| formula | symmetry | case | theory | remark | E_form [eV/atom] | observed |
|---|---|---|---|---|---|---|
| 21R-SiC | R3m | - | DFT-PBE | - | -0.2 | SiC (cubic, beta, F-43m): formation enthalpy -65.3 kJ/mol (298.15 K) |
| AgGaSeTe | R3m, No. 160 | - | PBE+D3(BJ) | - | 0.0 | - |
| Ga2SeS | P-6m2, No. 187 | - | PBE+D3(BJ) | - | -0.6 | - |
| zinc monosulfide | P63mc, No. 186 | input structure: variant 1 in space group P63mc | MACE-MPA-0+D3(BJ) (machine-learned potential) | - | -0.9 | ZnS (sphalerite, F-43m): formation enthalpy -202.9 kJ/mol (298 K) |
| PtNiGeSi | Pm, No. 6 | - | DFT-r2SCAN | doubtful: it includes the strain energy of another functional's geometry | -0.5 | - |
| Gd12Ni6Pb | Im-3, No. 204 | - | PBE+U | - | -0.3 | - |
| Co7NiSi8 | R3 | - | DFT-PBEsol | - | -0.7 | - |
| Sn2WReS8 | Pmm2, No. 25 | - | PET-OMat-S (machine-learned potential) | doubtful: the cells may differ in a second way, such as a distortion that only some of them made, so their differences needn't come from the stated change | -0.2 | - |
| Sn2GeSi5 | Cm, No. 8 | - | DFT-r2SCAN | - | 0.1 | - |
| SiSn | Pm-3m, No. 221 | - | DFT-r2SCAN | - | 0.7 | - |
| Ge2Ga2Te5 | R3m, No. 160 | - | DFT (LDA) | - | -0.2 | - |
| 2H-indium monoarsenide | - | - | SCAN | - | -0.3 | InAs (F-43m): formation enthalpy -58.6 kJ/mol, or -0.304 eV/atom (298 K) |